Simulation summary

## a free-standing (001) film of 6 cation layers cut from polar orthorhombic (Pca21) HfO2, polar axis c, 1×2 cell, with 2 × (OH⁻ added on the positive face and H⁺ added on the negative face), doped with 1 Al for Hf and 1 F for O per 52 Å² cell, dopants in the outermost cation layer at the polarization's negative face
r2SCAN on r2SCAN+rVV10 geometries results
remark: the same calculation in r2SCAN+rVV10 missed its lab check; includes a rearrangement of a face with the dopants in the middle
E_seg (referenced to the film center, negative if favorable): -1.168 eV per Al